First-principles data

[PBE] palladium deposited at 0.02 monolayers per second on the (100) face of palladium at 325 K: terrace barrier = 0.730 eV, descent barrier = 0.856 eV
[PBE] Rh on Rh(100), at 750 K and 30 ML/s: terrace barrier = 0.912 eV, descent barrier = 1.21 eV
[PBE] Ag on Ag(100) at +2% strain, at 240 K and 0.05 ML/s: terrace barrier = 0.469 eV, descent barrier = 0.453 eV